Computed values

[PBEsol] Sc3Au2Pt (space group P4/mmm): V/N = 18.4 Å³/atom
[PBEsol+SOC] Sn2VS3Se3 (space group P3m1), at 1 GPa: theoretical band gap = 0.00 eV
[r2SCAN] ordered W0.75Mo0.25 (space group P4/nmm), same cell size and shape as Ta3Mo: bulk resistivity at room temperature = 8.8 μΩ·cm
[r2SCAN] ordered Sc0.6Ga0.4N (space group C2/m) (remark: without LO-TO splitting): top zone-centre optical mode = 650 cm⁻¹
[PBEsol] BaHfAs2O8 (space group C2/m), at 8 GPa: theoretical smallest valence-to-conduction band gap at the same k-point = 3.906 eV
[GW (G0W0 from r²SCAN)] Al2 Be2 N3 P3 Si2 (space group P1): theoretical band gap = 1.93 eV
[HSE06] LaPdZnGe2 (lanthanum palladium zinc germanide) (space group I-4m2) (remark: without LO-TO splitting): top zone-centre optical mode = 233 cm⁻¹
[r2SCAN] NaH3N3C3O3Cl (space group R3m) (remark: doubtful): harmonic mean of the directional hole effective masses = 7.156 mₑ